1. one Cl atom replacing one O atom in a-InGaZnO₄ at a reduced density of 4.75 g/cm³, charge +1, as a chloride ion, with Cl bonded to Ga at 2.33 Å, Zn at 2.41 Å, In at 2.68 Å, In at 2.86 Å: r²SCAN (remark: a learned potential made the glass) highest harmonic frequency from a partial Hessian of the defect atoms only 264 1/cm, Bader partial charge on that chlorine -0.67 e